DFT results

formula & symmetry & method & remark & result \\
\hline
Ga₈CoDy₂ & P4/mmm & r2SCAN & metallic, and in good metals electrons carry most of the heat & B/G 1.62; longitudinal acoustic velocity 4.43 km s⁻¹; shear sound velocity 2.58 km s⁻¹; average speed of sound 2.86 km s⁻¹; characteristic Debye temperature Θ 328 K; κ_ph,min 0.79 W m⁻¹ K⁻¹ \\
quadruple perovskite Mn₄Cu₃GdO₁₂ & - & r²SCAN+U & - & electric field gradient (EFG) V_zz at gadolinium nuclei 0.00 ×10²¹ V/m²; electric field gradient (EFG) V_zz at copper nuclei -9.58 ×10²¹ V/m²; (V_xx − V_yy)/V_zz at the Cu site 0.24; Cu quadrupolar coupling constant C_Q (absolute value) 50.9 MHz; highest ν_NQR(Cu) 25.7 MHz; electric field gradient (EFG) V_zz at manganese nuclei -1.13 ×10²¹ V/m² \\
In3Ga4 & I4/mmm & r2SCAN & - & width of the energy range where the principal components of Re ε differ in sign 0.00 eV; mean imaginary part of the interband dielectric function from 800 to 2500 nm 68 \\
IrNiTiMg & F4̄3m & r2SCAN & - & absorption cross section per unit volume of a small sphere in water from 400 to 700 nm 12 μm²/μm³; absorption cross section per unit volume of a small sphere in water from 700 to 1350 nm 6.1 μm²/μm³ \\
Al₃PtSc₃Si₂ & P6̄2m & r2SCAN & - & DOS at the Fermi level (SOC included) 0.41 per eV per atom; cohesive energy per atom with spin-orbit coupling (SOC) 5.07 eV atom⁻¹ \\
Fr3Na2F5 & I4/mmm & r2SCAN & - & electron effective mass 0.39 m_0 \\
AlNbB & Cmcm & r2SCAN & - & ρλ figure of merit along the worst transport axis 46.6 ×10⁻¹⁶ Ω m² \\
In₇Au₂Sr₃ & R3̄m & r2SCAN & - & lightness (L*) 85; color coordinate a* 1; yellowness (b*) 6; chroma C* 6 \\
MnRbGeBr₅ & C2/c & HSE06 & - & max. abs. magnetic moment per Mn atom (within atomic spheres) 4.43 μB \\
Rh₄Ni₅Cr₄ & I4/m & r2SCAN & - & total magnetic moment per atom 0.00 μB per atom \\
Rb2Pb2S3 & C2/c & r²SCAN+rVV10 & - & electron effective mass 0.59 m_0 \\
Ni₈Fe₃ & C2/m & r2SCAN & - & K_0 208 GPa \\
Al₆CoLa & P4/mmm & r2SCAN & - & shortest Co–Al bond length 2.47 Å; shortest Al–Al distance 2.51 Å; shortest La–Al bond length 3.23 Å \\
diaspore (AlO(OH)) & Pnma & r2SCAN & - & electric field gradient (EFG) V_zz at aluminum nuclei 0.82 ×10²¹ V/m²; (V_xx − V_yy)/V_zz at the Al site 0.63; Al quadrupolar coupling constant C_Q (absolute value) 2.92 MHz; highest ν_NQR(Al) 0.820 MHz; electric field gradient (EFG) V_zz at hydrogen nuclei 2.81 ×10²¹ V/m²; (V_xx − V_yy)/V_zz at the H site 0.02 \\
SnCuSbO₆ & P4₂nm & r2SCAN & - & electric field gradient (EFG) V_zz at copper nuclei 0.40 ×10²¹ V/m²; (V_xx − V_yy)/V_zz at the Cu site 0.79; Cu quadrupolar coupling constant C_Q (absolute value) 2.11 MHz; highest ν_NQR(Cu) 1.16 MHz; electric field gradient (EFG) V_zz at tin nuclei -5.38 ×10²¹ V/m²; (V_xx − V_yy)/V_zz at the Sn site 0.98 \\
MoTi₂Ge & P4/mmm & r2SCAN & - & 3d-projected electron count per Ti site in the occupied bands 2.9; mean energy of the filled titanium 3d states measured from the Fermi level -1.97 eV; 4d-projected electron count per Mo site in the occupied bands 5.5; mean energy of the filled molybdenum 4d states measured from the Fermi level -2.11 eV; 4s-projected electron count per Ge site in the occupied bands 1.3; mean energy of the filled germanium 4s states measured from the Fermi level -9.69 eV \\